Calculated properties

When N replacing S next to Ta replacing W in 2H-WS2 (P63/mmc, hexagonal) (2H polytype, at the measured lattice, charge -1, Cs symmetry, local vibrational mode: the 4th highest of 4, mostly of atoms other than the defect's N, in a phonon gap) is calculated with r2SCAN (remark: its lab check passed, but had no case like this), the harmonic frequency is 197 cm⁻¹.
We ran r2SCAN on P-doped Si3Ge (P-4m2, 0.521% of Si sites substituted, 1.9×10²⁰ cm⁻³) (ordered alloy, periodic array of neutral dopants, site beside 4 Si, at the undoped r2SCAN lattice, site symmetry -42m) (remark: not checked against measurements; another form is close in energy, and other methods may prefer it) and found that its mean nearest-neighbour distance of phosphorus is 2.351 Å, its P displacement from the substitutional site is 0.00 Å and its average bond length of the replaced host atom before doping is 2.362 Å.
We ran PBE0-D3(BJ)/SMD//B3LYP-D4 on cleavage of the Si–O bond in Si(OH)F2-OH by HF in combination with HCl, in aqueous solution (explicit solvation by 3 extra waters, 1 molar etchant in preassociated form, associative channel) (remark: this method missed its lab check; the change with temperature is unreliable) and found that its log10 of the Eyring rate constant per bond (s⁻¹) at 80 °C and 1 M preassociated etchant is 5.1.
We ran optB86b-vdW on r2SCAN geometries on Ir at an interstitial site in ZrC (Fm-3m, cubic) (remark: not checked against measurements; it pushes an atom of C off its site) and found that its solution energy of Ir relative to bulk Ir is 7.05 eV.
We ran r2SCAN on a single interstitial Mg atom in a-Ti35Al15N50 (optimized from starting points in the largest free-volume pockets, avg. over sites) (remark: this method missed its lab check; a learned potential made the glass; single hops understate the barrier to diffusion) and found that its smallest single-jump activation barrier is 1.58 eV.
We ran r2SCAN on r2SCAN+rVV10 geometries on a free-standing (201) film of 8 cation layers cut from antipolar orthorhombic (Pbca) Hf0.5Zr0.5O2 (indexed on a 10.0 × 5.2 × 5.1 Å cell, Hf and Zr in alternate planes, with 6 H2O taken up on each face per 75 Å² cell) (remark: not checked against measurements) and found that its excess energy over the bulk monoclinic (P21/c) polymorph and free H2O molecules at 0 K is 2.8 meV per cation and its relative energy of the parent bulk polymorph, referenced to bulk monoclinic P21/c is 40.9 meV per cation.
We ran HSE06-D3(BJ)//r2SCAN+rVV10 on the reaction Si-H* + Al(OMe)3 → Si-Al(OMe)2* + MeOH (ligand exchange on a hydrogen-ended surface) on Si(100)-2×1 fully terminated by H–Si–Si–H dimers (simulation cell of area 1.18 nm²) (remark: its k-points omit Γ, so the gap may be too wide) and found that its calculated pre-reaction bandgap of the thin slab with surface states included is 2.12 eV, its highest occupied level of the slab relative to the vacuum level before the reaction is -5.50 eV, its vacuum-referenced LUMO level of the slab prior to the reaction is -3.38 eV, its calculated HOMO–LUMO gap of the thin slab at the TS (including surface states) is 2.13 eV, its calculated gap between the highest occupied and lowest unoccupied levels of the reacted thin slab (surface states included, any gaseous product removed) is 2.13 eV and its ε_HOMO of the product slab relative to the vacuum level after removal of any volatile product is -5.38 eV.
When the removal of one surface atom as GeH(g) on H/Si0.5Ge0.5(100)-p(2×2) (buckled dimers) at 6.5 H nm⁻², from the clean surface (cell area 1.23 nm²) is calculated with rev-vdW-DF2//r2SCAN+rVV10 (remark: not checked against measurements; an upper bound; one random arrangement of the alloy), the ΔE_removal at the most favorable site found, with any ligands drawn from the surface is 5.34 eV.
When Ga replacing Si next to Li at an interstitial site in low quartz (SiO2) (charge +1, spin 1/2, about C1 symmetry, nucleus: O with 1 Si at 1.61 Å, 1 Ga at 1.81 Å and 1 Li at 1.94 Å, 3.02 Å from the atom with the most spin) is calculated with HSE06 (remark: HSE06, which gave the structure, may spread the hole too far), the ¹⁷O principal hyperfine coupling constant (smallest in magnitude) is 3.18 MHz, the ¹⁷O principal hyperfine coupling constant (middle by magnitude) is 3.23 MHz, the largest-magnitude principal value of the ¹⁷O hyperfine tensor is -9.53 MHz and the core-polarization contribution to the ¹⁷O isotropic hyperfine coupling constant is 3.35 MHz.
We ran r2SCAN on Y replacing Ti in anatase TiO2 (M_tot = 1 μ_B at q = 0, M_tot = 0 μ_B at q = -1) (remark: the same atoms are lower as another defect; such energies were too low in their lab check) and found that its vertical transition energy for radiative electron capture, initial charge state 0 is 0.97 eV.
We ran DD-PBE0 on r2SCAN geometries on an interstitial Sb impurity in a-Si:H with hydrogen concentration of 10 at.% (q = -1, EF = Eg/2 above the VBM, average of the lowest-energy sites of all cells) (remark: not checked against measurements; a learned potential made the glass; an electronic state is unsure; the glass settled further in some cells) and found that its solution energy relative to an isolated Sb atom is -2.51 eV.
We ran LAK on r2SCAN geometries on an O atom (bonded to 1 In and 3 Zn at 1.94 to 2.16 Å) in amorphous In-Zn-O with In:Zn = 1:5 (sample 4, generated by quenching, no defect introduced) (remark: such values missed their lab check; a learned potential made the glass) and found that its ¹⁷O quadrupolar coupling constant C_Q is -2.46 MHz.
When the attack of HF in water that breaks the Si-Si bond of Si(OH)3-Si(GeH3)3 (a model cluster for SiGe) (microsolvated by 3 extra waters, 1 mol/L etchant, associative route) is calculated with PBE0-D3(BJ)/SMD//B3LYP-D4 (remark: this method missed its lab check), the overall free-energy barrier ΔG‡ (25 °C, largest climb from the reactants or any earlier minimum) is 57.9 kJ/mol and the log₁₀(k_TST/s⁻¹) per bond (25 °C, [etchant] = 1 M) is 2.6.
When a self-standing CeO2(111) film of 5 cationic layers derived from the bulk Fm-3m fluorite structure (in-plane cell optimized, areas taken as A0 (as cut), no surface passivation) is calculated with r2SCAN+rVV10 (remark: not checked against measurements; the k-mesh can miss a band edge), the E_vac − E_VBM averaged over both surfaces is 6.78 eV, the E_vac − E_CBM averaged over both faces is 4.56 eV and the calculated energy gap (counting any surface states) is 2.21 eV.
When an O atom (bonded to 2 Ga and 1 Zn; 2.73 Å from the defect) at interstitial H (charge +1; as a hydroxyl; nearest metals Ga at 2.4 Å, Zn at 2.5 Å, Zn at 2.6 Å, Ga at 2.8 Å and Ga at 3.1 Å) in amorphous Ga-Zn oxide (Ga:Zn = 2:1) is calculated with LAK on r2SCAN geometries (remark: such values missed their lab check; a learned potential made the glass), the ¹⁷O quadrupolar coupling constant C_Q is 4.35 MHz.
We ran transition-state theory with Eckart tunneling on ωB97M-V//ωB97X-D3(BJ) on gas-phase ligand exchange between Ti(CH3)Cl3 and SiH2I2 to form Ti(CH3)Cl2I and SiH2ClI (remark: not checked against measurements) and found that its log10 of the reaction efficiency k/k_coll at 100 °C in the high-pressure limit is -19.6, its log10 of the reaction efficiency k/k_coll at 200 °C in the high-pressure limit is -16.7, its log10 of the reaction efficiency k/k_coll at 300 °C in the high-pressure limit is -14.8 and its log10 of the reaction efficiency k/k_coll at 400 °C in the high-pressure limit is -13.5.
We ran DD-PBE0 on HSE06 geometries on Sc replacing Hf next to W replacing Hf in m-HfO2 (charge 0, spin 1/2, about C1 symmetry, nucleus: W with 7 O at 1.90 to 2.22 Å, part of the defect and with the most spin) and found that its Voronoi spin population of the atom is 0.756 electrons.
We ran ωB97M-V/SMD//B3LYP-D4 on aqueous Si–Si bond cleavage in SiHF2-SiH3 (a cluster model of silicon) by H2O with the assistance of NH3 (3 additional explicit water molecules, 1 M etchant, associative pathway, not the lowest path found) (remark: this method missed its lab check) and found that its overall free-energy barrier ΔG‡ (25 °C, largest climb from the reactants or any earlier minimum) is 54.5 kJ/mol.
We ran RPBE//rev-vdW-DF2 on SiHCl3 adsorbed on Si-terminated Mo3Si(110) precovered with 17.7 Mo per nm² (1.35 nm² cell) (remark: the same calculation in rev-vdW-DF2 missed its lab check on clean surfaces; an adsorbed state may be short-lived; it may split as it lands) and found that its adsorbate binding energy (negative = attractive) is -0.31 eV and its adsorption energy difference from the bare surface (positive if weaker) is -0.51 eV.
When the gas-phase reaction Hf(CH3)2Cp2 + Si(OH)3(Si(OH)3) → Hf(Si(OH)3)(CH3)Cp2 + Si(OH)3(CH3) (second reactant: a molecular model of an oxygen vacancy, which is an Si-Si bond; surface modeled: silica) is calculated with ωB97X-D3(BJ) (remark: another of the model's groups binds in the highest saddle, which may lie too low), the TS entropy at 298 K and 1 bar relative to separated reactants (singlet pathway, step 2 of 2) is -239.5 J/(mol K) and the vibrational zero-point term in H(TS) − H(separated reactants) for elementary step 2 of 2 along the singlet route is 16.9 kJ/mol.
When a C atom (in C2H6Ga; bonded to 3 H and Ga; one of 2 alike) of the adsorbed product of the step GaMe3 → GaMe2* + Me* on bare Co(0001) (coverage 1.19 per nm²) is calculated with r2SCAN+rVV10 (remark: the product may have lower forms), the bond distance R(C–H) is 1.09 Å, the bond distance R(C–Ga) is 1.98 Å and the z coordinate relative to the highest non-hydrogen atom of the slab without adsorbate is 3.2 Å.
When Be replacing Ga in GaAlSb2 (P-4m2, tetragonal) (ordered alloy) is calculated with DD-RSH-CAM + a hydrogenic model with r2SCAN's band mass (remark: spin-orbit coupling matters here, and is left out; this method missed its lab check), the (0/1-) CTL above the VBM is 0.02 eV and the (0/1-) CTL below the CBM is 1.14 eV.
When the reaction Sb (adatom) + As (top layer) → Sb (top layer) + As (adatom) (an adatom's exchange into the top layer) on clean InAs (110) facet (surface supercell of 1.57 nm²) is calculated with transition-state theory on HSE06-D3(BJ)//r2SCAN+rVV10 (remark: not checked against measurements), the common logarithm of the reaction rate constant over the barrier (s⁻¹) at T = 400 °C is 6.7, the common logarithm of the reaction rate constant over the barrier (s⁻¹) at T = 550 °C is 7.8 and the common logarithm of the reaction rate constant over the barrier (s⁻¹) at T = 700 °C is 8.5.
We ran r2SCAN on HSE06 geometries on Mn replacing Si in 3C-SiC (3C polytype, charge -1, spin 2, about Cs symmetry, nucleus: Si with 4 C at 1.86 to 1.90 Å, 3.07 Å from the atom with the most spin, mean of 4 alike, the lower in isotropic coupling's size of 2 such) (remark: the isotropic part lacks core polarization) and found that its isotropic ²⁹Si hyperfine parameter A_iso is -7.96 MHz and its A_dip(²⁹Si) (A∥ = A_iso + 2A_dip) is -0.53 MHz.